First-principles data

Within r²SCAN, ZrTa2Ge3 in Pnma is found to have a V/N of 17 Å^3/atom.

Within r²SCAN, Co1 Ge1 Sr1 in I4_1md is found to have a V/N of 23 Å^3/atom.

Within r²SCAN, BaPdSc2O6 in Pnma is found to have a V/N of 13 Å^3/atom.

Within r²SCAN, Ir1 O5 Sc2 in P2/m (spin-paired calculation) is found to have a V/N of 11 Å^3/atom.

Ag1 Al3 O5 in P-62m was studied in r²SCAN, where its V/N equals 10 Å^3/atom.

Within r²SCAN, Al2 Ni2 Sc1 Si1 in P6/mmm is found to have a V/N of 14 Å^3/atom.

Within HSE, Sr2SnTcO6 in P21/c is found to have a V/N of 13 Å^3/atom.

Al1 In1 Nb1 Se5 in P1 was studied in r2SCAN+rVV10, where its V/N equals 25 Å^3/atom.